First-principles data

At the rev-vdW-DF2 level, SnCl4 adsorbed on bare Mo(110) (coverage 0.89 per nm², reacted: split into Sn (on Mo) and 4 × Cl (on Mo), 4 Sn-Cl bonds opened) shows a shortest adsorbate–surface Sn–Mo distance of 2.75 Å.